Simulation summary

Q: What does DFT-HSE06 give for barium digermanate in Cmce?
A: The calculated direct gap E_g^dir is 3.98 eV and the calculated E_gap with SO coupling is 3.97 eV.

Task: estimate the r2SCAN+rVV10 result for Cs2Pb2Se3 in I213.
Answer: calculated direct gap E_g^dir 1.54 eV

Task: estimate the r2SCANh result for cubic spinel zinc indate.
Answer: calculated direct gap E_g^dir 2.82 eV, mass per unit volume 6.77 g/cm³ and energy above the lowest-energy combination of other phases 32 meV per atom

Task: estimate the DFT-HSE06 result for calcium metaniobate in Pnma.
Answer: calculated direct gap E_g^dir 4.66 eV and calculated E_gap with SO coupling 4.65 eV